r²SCAN gives Na₄HgTl₃ (P-4m2) a colour parameter L* of 87, an a* of -2, a CIE b* of 6 and a chroma (C*ab) of 7.

r²SCAN gives Sc₄NiPt₂ (R-3m) a colour parameter L* of 69, an a* of 11, a CIE b* of 8 and a chroma (C*ab) of 14.

r²SCAN predicts that LaPtAl₆ (P4/mmm) has a colour parameter L* of 79, an a* of 0.00, a CIE b* of 1 and a chroma (C*ab) of 1.

r²SCAN gives Cu₂Ag₂Au₅ (C2/m) a colour parameter L* of 85, an a* of 2, a CIE b* of 13 and a chroma (C*ab) of 13.

r²SCAN predicts that Y₂Zn₃In (Fmmm) has a colour parameter L* of 73, an a* of 7, a CIE b* of 12 and a chroma (C*ab) of 14.

r²SCAN+rVV10 predicts that AgCuZnGeTe4 (I-4) has a colour parameter L* of 62, an a* of -2, a CIE b* of -4 and a chroma (C*ab) of 5.

r²SCAN gives HfNbSnC (P63mc) a colour parameter L* of 74, an a* of 0.00, a CIE b* of 2 and a chroma (C*ab) of 2.

r²SCAN gives Ti₃AuZn₂ (P4/mmm) a colour parameter L* of 76, an a* of 1, a CIE b* of 0.00 and a chroma (C*ab) of 1.

r²SCAN gives Sc₄Ir₅Zn (P4/mmm) a colour parameter L* of 77, an a* of 4, a CIE b* of 15 and a chroma (C*ab) of 15.

r²SCAN predicts that CaY₃Si₈ (P-4m2) has a colour parameter L* of 81, an a* of -1, a CIE b* of 5 and a chroma (C*ab) of 5.

r²SCAN gives VWRhPt (Pmmm) a colour parameter L* of 84, an a* of -1, a CIE b* of 4 and a chroma (C*ab) of 4.

r²SCAN gives V2Ni5Rh2 (P-1) a colour parameter L* of 87, an a* of 0.00, a CIE b* of 0.00 and a chroma (C*ab) of 1.

r²SCAN gives Co₃Pd (P6₃/mmc) a colour parameter L* of 87, an a* of -1, a CIE b* of 2 and a chroma (C*ab) of 2.

r²SCAN+rVV10 gives Ni₂Te (P-3m1) a colour parameter L* of 77, an a* of 0.00, a CIE b* of 2 and a chroma (C*ab) of 2.

r²SCAN gives SrCa₄Al₅Sn (P-6m2) a colour parameter L* of 80, an a* of -1, a CIE b* of 1 and a chroma (C*ab) of 1.

r²SCAN gives Cu₂Zn₃ (P-3m1) a colour parameter L* of 88, an a* of -3, a CIE b* of 17 and a chroma (C*ab) of 17.